Simulation summary

We ran optB88-vdW//rev-vdW-DF2 on dissociation of adsorbed RuO(acac) into adsorbed RuO and adsorbed acetylacetonate on the (10-15) surface of Ru (acac: acetylacetonate) (remark: this method puts whole depositions too far uphill) and found that its ΔrE for separately adsorbed species is -0.34 eV. When the etch step (*O)SiCl3 + HCl(g) + H2O(g) → *OH + H2O(g) + SiCl4(g) (HCl breaking the last Si-O back bond, with H2O as the proton's relay; once the site has reacted with 1 HCl) on α-quartz SiO2(0001) surface with 9.7 geminal OH groups per nm² (1.44 nm² supercell) is calculated with r²SCAN+rVV10 (remark: not checked against measurements), the reaction energy from separated reactants to separated products is 0.09 eV, the reaction energy ΔEr (free reactants to adsorbed products, desorption excluded) is -0.67 eV and the energy required to desorb both gaseous products is 0.76 eV. When the decomposition of surface-bound CH3CH2C to surface-bound CH3CHC and hydrogen adatom on Rh(211) is calculated with optB88-vdW//rev-vdW-DF2 (remark: not checked against measurements), the ΔrE for separately adsorbed species is 0.00 eV. We ran r²SCAN+rVV10//rev-vdW-DF2 on the reaction Mo((CH3)3CN)2(N(CH3)2)2* → Mo((CH3)3CN)2(N(CH3)2)* + N(CH3)2* on Mo(321) (remark: this method puts whole depositions too far uphill) and found that its ΔrE for separately adsorbed species is -2.66 eV. When the reaction CH3OH* → CH3O* + H* on Ru/Si-terminated CsCl-type RuSi(110) is calculated with r²SCAN+rVV10//rev-vdW-DF2 (remark: not checked against measurements), the ΔrE for separately adsorbed species is -0.12 eV. When the reaction Ge2H6(g) + Cl* → GeH3* + GeH3Cl(g) (exchange with a surface group; the two bonds swap partners) at a surface Ge atom on Cl-covered Ge(111) (surface cell area 1.25 nm²) is calculated with HSE06-D3(BJ)//r²SCAN+rVV10 (remark: not checked against measurements), the reaction energy from separated reactants to separated products is -0.47 eV. We ran optB88-vdW//rev-vdW-DF2 on *AlBr2I → *AlBr2 + *I on the Al/Sc-terminated Al3Sc(111) facet (remark: this method puts whole depositions too far uphill) and found that its ΔrE for separately adsorbed species is -0.13 eV. We ran RPBE//rev-vdW-DF2 on the reaction CH2CHCH(CH2)O* → CH2CH(O)CHCH* + H* on Ir(111) (remark: not checked against measurements) and found that its ΔrE for separately adsorbed species is 0.13 eV.